compound, symmetry, system, theory, remark, isotropic ⁹¹Zr hyperfine coupling a [MHz]
m-ZrO2, -, "complex of Ti on the Zr site and an O vacancy (Ti_Zr–V_O), charge -1, spin 1/2, on the O site with 3 Zr at a mean 2.09 Å, about C1 symmetry, nucleus: Zr with 6 O at 2.04 to 2.29 Å, 3.85 Å from the atom with the most spin", r²SCAN on HSE06 geometries, hardly checked against measurements for such a metal; the isotropic part is numerically unsure by about 3 MHz; the isotropic part lacks core polarization; in a test radical the isotropic part was over 25% off the all-electron value, 40.4
HfZrO4, Pc, "S on O's site, polar orthorhombic phase, Hf and Zr in alternate (001) planes, charge +1, spin 1/2, on the O site with 2 Hf and 1 Zr at a mean 2.11 Å, about C1 symmetry, nucleus: Zr with 6 O at 2.03 to 2.35 Å and 1 S at 2.50 Å, 2.5 Å from the atom with the most spin", r²SCAN on HSE06 geometries, this charge is never the stable one; the isotropic part is numerically unsure by about 3 MHz; the isotropic part lacks core polarization; in a test radical the isotropic part was over 25% off the all-electron value, 8.05